Calculated properties

Q: What does SG4 give for ScGaIn₆Al₂N₁₀ [#5] (remark: doubtful: it includes the strain energy of another functional's geometry)?
A: The ScIn₃AlN₅–GaIn₃AlN₅ mixing energy (Imm2 endmembers as reference) is 2.405 meV/atom.